DFT results

With transition-state theory on rev-vdW-DF2//r2SCAN+rVV10, we obtain for the reaction O-H* + BCl3 → O-BCl2* + HCl on methylated amorphous SiO2 (a model of SiOCH), with 2.8 Si-CH3 and 1.4 OH per nm² (1.45 nm² cell, gas at 10 Pa) (remark: this method missed its lab check on sticking probabilities; one patch of a glass that a learned potential made; the slab may have a lower form) an activation energy of the reaction from the adsorbed state, from the local Arrhenius slope at 250 °C of 0.39 eV, a log k (base 10, k in s⁻¹) for the surface reaction from the adsorbed state at 250 °C of 9.3, a log k_b (base 10, backward reaction, s⁻¹) at 250 °C of 2.8 and a log10 of the reaction probability per surface collision at 250 °C of -5.6.